Simulation summary

Compound  System  Functional  Remark  Result
amorphous HfO2 on amorphous In2O3  O vacancy with 2 La in place of 2 Hf beside it (charge +2; 1.5 Å into the amorphous HfO2 from the interface; nearest its centre are La at 1.7 Å, La at 1.7 Å and O at 2.1 Å) in a stack  PBEsol on HSE06 geometries  atoms' shifts narrowly missed their lab check; one small model of the interface; includes a wider rearrangement of the stack  initial-state O 1s BE with the defect minus that without it, for one atom 2.1 Å from the defect center -0.36 eV; initial-state O 1s BE with the defect minus that without it, for one atom 2.2 Å from the defect center 0.47 eV; initial-state O 1s BE with the defect minus that without it, for one atom 2.4 Å from the defect center -0.06 eV; initial-state O 1s BE with the defect minus that without it, for one atom 2.9 Å from the defect center -0.01 eV; initial-state O 1s BE with the defect minus that without it, for one atom 3.0 Å from the defect center 0.75 eV; initial-state O 1s BE with the defect minus that without it, for one atom 3.1 Å from the defect center 0.41 eV
amorphous HfO2 on amorphous SiO2  interstitial O (charge -2; 0.3 Å into the amorphous SiO2 from the interface; nearest its centre are O at 0.0 Å, Si at 1.6 Å and Hf at 2.1 Å) in a stack  PBEsol on HSE06 geometries  atoms' shifts narrowly missed their lab check; one small model of the interface; includes a wider rearrangement of the stack; atoms move off their sites  initial-state O 1s BE with the defect minus that without it, for one atom 3.4 Å from the defect center -0.19 eV; initial-state Si 2p BE with the defect minus that without it, for one atom 3.6 Å from the defect center -0.49 eV; initial-state O 1s BE with the defect minus that without it, for one atom 3.7 Å from the defect center -0.25 eV; initial-state O 1s BE with the defect minus that without it, for one atom 3.9 Å from the defect center -0.83 eV